Calculated properties

Within r2SCANh, Cs₁₁La₁₃N₂Se₃S₂₀ in Pm, No. 6 is found to have a calculated band gap of 2.10 eV.

Within HSEsol, CaCd15Ge15SiAs32 in P1 is found to have a calculated band gap of 0.32 eV.